First-principles data

Hf4Se3Te5 (P3m1), neutral Se interstitial, 36-atom cell by PBE+D3(BJ) -> electronic density of states near the Fermi level (within about 0.4 eV) 0.240 states/eV per atom
beta-InSe (P6₃/mmc), isolated sheet, 2 layers thick by PET-MAD-S 1.6+D3(BJ) (machine-learned potential) -> energy of cleavage 0.31 J/m2